crystal  system  functional  remark  Maxwellian EII rate coefficient at kT_e = 2 eV [m³/s]  Maxwellian EII rate coefficient at kT_e = 3 eV [m³/s]  Maxwellian EII rate coefficient at kT_e = 5 eV [m³/s]  Maxwellian EII rate coefficient at kT_e = 10 eV [m³/s]
gaseous Al(vinyl)3  name: trivinylaluminium  binary-encounter-Bethe (BEB) theory on G0W0 levels//ωB97X-D3(BJ)  not checked against measurements  5.8e-16  4.6e-15  2.9e-14  1.4e-13
gaseous BFCl2  name: dichlorofluoroborane  binary-encounter-Bethe (BEB) theory on G0W0 levels//ωB97X-D3(BJ)  not checked against measurements  8.6e-17  1e-15  8.5e-15  5.3e-14